First-principles data

compound & symmetry & case & functional & remark & result \\
\hline
gas-phase dissociative electron attachment e⁻ + YCl2(NEtMe) → YCl2⁻ + NEtMe & - & - & CCSD(T)//ωB97X-D3(BJ) & not checked against measurements & thermochemical threshold at 0 K 2.25 eV \\
amorphous In-Zn oxide (In:Zn = 5:1) & - & mean spectrum of 8 random O atoms, defect-free, quenched sample 3, 1 eV broadening, energy scale calibrated to ZnO's measured peak & r²SCAN with a full core hole & not checked against measurements; a learned potential made the glass & O K-edge σ$_{abs}$ at peak 1 of 2 0.92 Mb; O K-edge XANES peak height (absolute cross section, 2nd of 2 peaks) 0.71 Mb \\
2H-WS$_{2}$ & #194 & hydrogen interstitial defect complexed with molybdenum at the tungsten position, 2H polytype, at the measured lattice, charge -1, Cs symmetry, local vibrational mode: the 4th highest of 4, mostly of atoms other than the defect's H, in a phonon gap & r²SCAN & its lab check passed, but had no case like this & harmonic wavenumber ν̃ 242 cm-1; harmonic vibrational frequency of the deuterated defect (H → D) 239 cm-1; harmonic wavenumber ω for ³⁴S labelling of a single ³²S site at a distance of 1.45 Å from the defect H atom 237 cm-1 \\
β-Si3N4(0001) with 6.0 NH2 and 6.0 NH per nm² & - & band of the antisymmetric Si-N stretch of NH bonded to two Si (one mode per cell) at the reacting site before the step Ru(dmbd)(CO)3 → Ru(dmbd)(CO)2* + CO (dmbd = 2,3-dimethylbutadiene), 1.5 nm² cell & GGA-PBEsol & - & average bond length for the stretching mode 1.718 angstrom \\
ZrO$_{2}$(-111) (monoclinic, hydroxylated, bridging OH at 4.5 nm⁻²) & - & C atom (bonded to 3 H and C; one of 4 alike) of intact adsorbed SiH3(NiPr2), 0.75 nm⁻² coverage & PBEsol ΔSCF on r²SCAN+rVV10 geometries & not checked against measurements; a bond of the surface opens & C 1s CLS vs. the C site with 3 H and one C as bonded neighbors in gas-phase SiH$_{3}$(NiPr$_{2}$) -1.30 eV \\
clean Mo(110) surface & - & band of the antisymmetric Mo-C stretch of C bonded to Co, three Mo and O (mixed with the Co-C stretch of C bonded to Co, three Mo and O; the lower in wavenumber of 2 such; one mode per cell) at the reacting site after the step CoCp(CO)2 → Co(C5H5)(CO)* + CO*, supercell cross-section 1.1 nm² & GGA-PBEsol & not checked against measurements; the product may have lower forms & IR intensity per cell with the field normal to the surface 0.0 km/mol \\
ζ-Nb$_{2}$O$_{5}$ & - & copper at the niobium position & r²SCAN with HSE06 band edges & such peaks were too low in GaN; this method missed its lab check on levels & vertical emission energy for radiative hole capture by the -3 state 1.70 eV \\
amorphous Ga-Zn oxide (Ga:Zn = 5:1) & - & O atom (bonded to 2 Ga and 1 Zn; 2.79 Å from the defect) at an O vacancy (charge +2; the missing O was bonded to 2 Ga and 1 Zn; nearest metals Zn at 2.1 Å, Ga at 2.4 Å, Ga at 2.6 Å, Ga at 2.9 Å and Ga at 3.2 Å) & r²SCAN & such values missed their lab check; a learned potential made the glass & ¹⁷O quadrupole coupling constant (C_Q) 5.55 MHz; quadrupolar asymmetry parameter η$_{Q}$ 0.55 \\